Simulation summary

Calculations on a neutral indium-site vacancy (V_In) (next to 5 In and 6 Pd) in PdIn in C2/m (30-atom cell, In-rich) with MACE-MPA-0 (machine-learned potential) yield a defect formation enthalpy ΔHf of 1.7 eV. Calculations on Pd substituting for Sb in Sb2Se2Te in R-3m (1 in 14) with DFT-r2SCAN (remark: doubtful: the moment doesn't fit the electron count, so bands are partly filled on this k-mesh) yield a net spin magnetization integrated over the cell of 1.238 Bohr magnetons and a largest on-site spin moment of 0.433 Bohr magnetons. With r²SCAN+SOC, we obtain for Hf5Sb3 in Fmmm an electronic density of states near the Fermi level (within about 0.4 eV) of 0.432 states/eV per atom. With mBEEF, we obtain for a neutral selenium-site vacancy (V_Se) (site 5 of 7) in Hf3ZrSe7Te in P3m1 (36-atom cell, from the pure elements) (remark: doubtful: it includes the strain energy of another functional's geometry) a defect formation enthalpy ΔHf of 3.4 eV. With DFT-r2SCAN, we obtain for VFe2Pt9 in P4/mmm an electronic density of states near the Fermi level (within about 0.4 eV) of 0.779 states/eV per atom, a spin polarization ratio near the Fermi energy of -8.03 % and a largest on-site spin moment of 3.634 Bohr magnetons. Calculations on Sc2TaNbO8 in Immm with DFT-PBEsol yield an enthalpy of formation of -3.2 eV/atom. With DFT-HSE06, we obtain for SrPtGa3 in C2/c an electronic density of states near the Fermi level (within about 0.4 eV) of 0.271 states/eV per atom. Calculations on an antimony-for-arsenic substitution (Sb_As) (6-fold site) in As2SSe2 in C2/m (1 in 12) with PBEsol+D3(BJ) (remark: doubtful: it includes the strain energy of another functional's geometry) yield a ΔE_sub of 0.0 eV. With DFT (LDA), we obtain for a (010)-oriented Ag2SiSe3 surface in Cmc2_1 (10.8 Å film) (remark: doubtful: it includes the strain energy of another functional's geometry) a γ_surf of 0.3 J m-2. Calculations on a silicon-for-gallium substitution (Si_Ga) in CaRh2GaGe in I4mm (1 in 5) with r²SCAN+SOC yield an electronic density of states near the Fermi level (within about 0.4 eV) of 0.371 states/eV per atom. With DFT-PBEsol, we obtain for a (11-20)-oriented SnHgS2 surface in P-3m1 (3.6 Å film) a CBM depth below vacuum of 3.8 eV. With DFT-r2SCAN, we obtain for Zr substituting for Cu in chalcopyrite CuBSe2 in I-42d (1 in 8) a net spin magnetization integrated over the cell of 1.072 Bohr magnetons and a largest on-site spin moment of 0.630 Bohr magnetons. Calculations on a neutral Au vacancy (next to 2 Mg, 6 Y and 1 Zn) in Mg2Y3Au3Zn in Cm (27-atom cell, from the pure elements) with DFT-HSE06 (remark: doubtful: it includes the strain energy of another functional's geometry) yield a defect formation enthalpy ΔHf of 2.4 eV. With DFT-HSE06, we obtain for a (101)-oriented Ca2LaZn3 surface in P4/mmm (10.3 Å film) (remark: doubtful: it includes the strain energy of another functional's geometry) a γ_surf of 0.9 J m-2. Calculations on NbCo3 in Pmmn with MACE-MPA-0 (machine-learned potential) yield a lowest q = 0 optical phonon frequency ν_opt (minus sign if imaginary) of 104.5 1/cm. Calculations on Hf2Zr4FeSn2 in Amm2 with vdW-DF3-opt1 yield an electronic density of states near the Fermi level (within about 0.4 eV) of 0.992 states/eV per atom. Calculations on a neutral silver-on-scandium antisite defect (Ag_Sc) in Sc2FeAg in P4/mmm (32-atom cell, from the pure elements) with PET-OMat-S (machine-learned potential) yield a defect formation enthalpy ΔHf of 1.1 eV. With DFT-HSE06, we obtain for the (10-10) surface of Y3PdIn2Al3 in P-62m (6.2 Å film) a calculated bandgap of 0.0 eV. Calculations on Pd7BiTe2 in I4/mmm with r²SCAN+SOC (remark: doubtful: it includes the strain energy of another functional's geometry) yield an enthalpy of formation of -0.2 eV/atom. With DFT-PBEsol, we obtain for a (110)-oriented TiNb3 surface in Fm-3m (4.6 Å film) a calculated bandgap of 0.0 eV. Calculations on the (010) face of LiP (lithium monophosphide) in P2_1/c (4.9 Å film) with DFT (LDA) yield a CBM depth below vacuum of 4.2 eV. Calculations on Fe3O4 in I41/amd with DFT-PBEsol (remark: doubtful: a reported test of magnetic order or of stability may not show what is said of it) yield a largest on-site spin moment of 3.357 Bohr magnetons. In the lab, Fe3O4 (Fd-3m) shows an ordered moment of 3.82 μB (single crystal, for Fe, 298 K, A (tetrahedral) site, 1.2% Ti, room temperature uncertain). Calculations on Cd3ZnTe2Se2 in C2 with rMS-RPBEl yield a hole effective mass (harmonic mean over directions) of 0.199 m_e and an energy of mixing ΔE_mix (reference states: Cd3ZnTe4 and Cd3ZnSe4, both in space group I-42m) of 8.699 meV/atom. Calculations on Ca2MoN3 in P-1 with vdW-DF-C09 yield a CBM effective mass of 0.91 m_e.